{"compound": "hexagonal BaCdOS", "space_group": "No. 186", "system": "(11-20) slab, 10.4 Å film", "method": "HISS", "ionization energy [eV]": 5.61}
{"compound": "monoclinic In3Al2P4As", "space_group": "No. 5", "system": "(100) slab, 9.1 Å film", "method": "r²SCAN", "ionization energy [eV]": 4.71}
{"compound": "monoclinic SnH2F2", "space_group": "No. 4", "system": "sheet, 2 layers", "method": "rVV10", "ionization energy [eV]": 6.07}
{"compound": "hexagonal KZnSb", "space_group": "No. 194", "system": "(11-20) slab, 9.0 Å film", "method": "GAM", "ionization energy [eV]": 3.76}
{"compound": "orthorhombic Al3PAs2", "space_group": "No. 36", "system": "(010) slab, 10.3 Å film", "method": "HSE12", "ionization energy [eV]": 6.10}
{"compound": "orthorhombic Cu2SiS3", "space_group": "No. 36", "system": "(100) slab, 5.4 Å film", "method": "r²SCAN", "ionization energy [eV]": 5.27}
{"compound": "ordered WS1.5Te0.5", "system": "Se substitutional on S (site 2 of 3) in a sheet, 4.17% Se", "method": "HISS", "remark": "doubtful", "ionization energy [eV]": 6.42}
{"compound": "monoclinic CuSnSbSe3", "space_group": "No. 11", "system": "(010) slab, 6.0 Å film", "method": "HSE", "ionization energy [eV]": 5.29}
{"compound": "Cs3Cl2Br", "space_group": "P-3m1", "system": "(10-10) surface, 8.6 Å film", "method": "HSE06@PBE", "ionization energy [eV]": 6.11}
{"compound": "tetragonal Fr5HF4", "space_group": "No. 87", "system": "(001) slab, 6.1 Å film", "method": "r²SCAN", "ionization energy [eV]": 3.33}
{"compound": "K5HBr4", "space_group": "I4/mmm", "system": "(110) surface, 13.0 Å film", "method": "BEEF-vdW", "ionization energy [eV]": 4.65}
{"compound": "CaOBr", "system": "Te substitutional on Br in a sheet, 1 in 8", "method": "r²SCAN", "remark": "doubtful", "ionization energy [eV]": 6.30}